With r2SCAN, we obtain for Sc4Zn3Ga (R-3m) a states at the Fermi level of 0.75 per eV per atom.
Calculations on TlBaVSe4 (P21/m) with r²SCAN+rVV10 yield a field gradient Vzz (V) of -1.36 ×10²¹ V/m², a field gradient's asymmetry (V) of 0.20, a quadrupole coupling size (V) of 1.71 MHz and a highest NQR line (V) of 0.365 MHz.
Calculations on C12H16B2CaO6 (P-1) with r²SCAN+rVV10 yield a nearest neighbours (H–O) of 0.96 Å, a nearest neighbours (H–C) of 1.08 Å, a nearest neighbours (C–C) of 1.39 Å, a nearest neighbours (B–O) of 1.45 Å and a nearest neighbours (Ca–O) of 2.33 Å.
With r²SCAN+U, we obtain for FeTe2O5 (Pna21) a nearest neighbours (Te–O) of 1.86 Å and a nearest neighbours (Fe–O) of 2.09 Å.
Calculations on Ti3PtN (I4/mcm) with r2SCAN yield a states at the Fermi level per eV per atom of its element (Ti 3d) of 0.69, a states at the Fermi level per eV per atom of its element (Pt 5d) of 0.21 and a states at the Fermi level per eV per atom of its element (N 2p) of 0.033.
Calculations on Cs3PmTm2Te6 (C2/m) with r²SCAN+rVV10 yield a hole mass (along a) of 0.38 m_e, a hole mass (along b) of 0.38 m_e and a hole mass (normal to the ab plane) of 2.8 m_e.
Calculations on C2HK5N4 (P4/ncc) with r²SCAN+rVV10 yield an electrons per atom (filled shells, K 3p) of 6.0, a band centre from the valence band top (filled shells, K 3p) of -13.02 eV, an electrons per atom (filled shells, C 2p) of 2.0, a band centre from the valence band top (filled shells, C 2p) of -4.34 eV, an electrons per atom (filled shells, N 2p) of 4.1 and a band centre from the valence band top (filled shells, N 2p) of -2.40 eV.
Calculations on Pd4Zn2GaSn (P4/mmm) with r2SCAN yield a permittivity at 633 nm (ε1) of -6.1 and a permittivity at 633 nm (ε2) of 4.6.
With r²SCAN+U, we obtain for GeWF6 (R-3) an electron effective mass of 20.00 m_e.
Calculations on Ba3Nb2S9 (P21/c) with r²SCAN+rVV10 yield an electron density of states mass of 2.2 m_e, an effective density of conduction states at 300 K of 8.4e+19 per cm³, a distance to the next conduction band of 0.00 eV, a hole mass of 2.2 m_e, a hole density of states mass of 3.0 m_e and an effective density of valence states at 300 K of 1.3e+20 per cm³.
With r2SCAN, we obtain for ScMg3Ir8 (P3m1) a states at Fermi level with spin-orbit coupling of 0.67 per eV per atom and a cohesive energy with spin-orbit coupling of 5.50 eV/atom.
Calculations on CaAg2InS4 (I-42m) with r2SCAN yield a formation energy of -0.86 eV/atom.